Computed values

[DFT-r2SCAN] Cd2HgZn2S5 [Cm], neutral Zn vacancy (site 2 of 2), 30-atom cell, from the pure elements: defect formation enthalpy ΔH_f = 4.5 eV
[DFT-r2SCAN] K2NaIrH6 [Fm-3m], Ti incorporated on the Ir sublattice, 1 in 4: a-axis length = 8.102 Å, mean dopant-site bond length (CN = 6) = 1.867 Å, per-atom volume change ΔV/V_0 = 3.102 %